We ran r2SCAN+rVV10 on Co3RhTe8 (cobalt rhodium telluride) [C2/m] and found that its resistivity × MFP, worst axis is 30.5 ×10⁻¹⁶ Ω m².
We ran r2SCAN meta-GGA on neptunium dodecaboride [Fm-3m] and found that its ħω_p (intraband, unscreened) is 3.88 eV, its opaque-surface solar absorptance α_sol is 55 %, its luminous transmittance T_lum for a 10 nm thin film is 30 % and its average interband ε₂ between 800 and 2500 nm is 11.
When NaYCdF6 (sodium yttrium cadmium fluoride) [P3] is calculated with HSE06 hybrid DFT, the calculated Eg^dir is 7.59 eV and the calculated electronic band gap Eg with SOC included is 7.45 eV.
When Ce3CdAlS7 (cerium cadmium aluminum sulfide) [P63] is calculated with r2SCAN shifted to the HSE06 gap, the absorption threshold for vertical transitions at α = 1 μm⁻¹ is 3.41 eV, the calculated E_onset − Eg is 0.18 eV, the absorption threshold for vertical transitions at α = 10 μm⁻¹ is 4.87 eV, the 589 nm absorption coefficient due to k-conserving transitions is 0.00 per μm and the photovoltaic efficiency limit of a 0.5 μm film from direct optical transitions is 1.1 %.